Compound & Space group & Case & Method & E$_{f}$ [eV atom⁻¹] & observed \\
\hline
Y3FeGe3 & C2/m & - & DFT (r2SCAN) & -0.8 & - \\
Lu$_{4}$HfN$_{5}$ & I4/mmm & - & DFT (r2SCAN) & -2.1 & - \\
In$_{26}$AsN$_{27}$ & F$\bar{4}$3m & - & r2SCANh & 0.0 & - \\
Ca$_{7}$MgSc$_{16}$Se$_{32}$ & C2/m & non-spin-polarized & HSEsol & -2.0 & - \\
Sr$_{2}$CaP$_{2}$ & Pnma & - & DFT (r2SCAN) & -1.2 & - \\
Cs$_{12}$Pb$_{11}$SiBr$_{24}$Cl$_{12}$ & P1 & - & DFT (r2SCAN) & -1.5 & - \\
Cu$_{2}$CdGeTe$_{4}$ & I$\bar{4}$2m & - & DFT (r2SCAN) & -0.2 & - \\
double perovskite NaCa$_{2}$IO$_{6}$ & - & - & r2SCAN+rVV10 & -2.1 & - \\
BiScO$_{4}$ & Cmmm & - & r2SCAN+rVV10 & -2.2 & - \\
Ho$_{2}$Al$_{3}$ & Fdd2 & - & DFT (r2SCAN) & -0.5 & - \\
Zr$_{2}$N & P4$_{2}$/mnm & - & r2SCAN+rVV10 & -1.4 & - \\
Zr$_{2}$TiO$_{6}$ & P2$_{1}$/c & - & DFT (r2SCAN) & -3.6 & - \\
sodium aluminium hydride & I4$_{1}$/a & - & r2SCAN+rVV10 & -0.2 & formation enthalpy -27 kcal/mol (298 K, crystalline) \\
Bi24RuAs7S48 & P1 & - & r2SCAN+rVV10 & -0.3 & - \\
SmZnPO & R$\bar{3}$m & - & DFT (r2SCAN) & -2.1 & - \\
Co$_{2}$NbSe$_{2}$ & Pnma & - & r2SCAN+rVV10 & -0.4 & - \\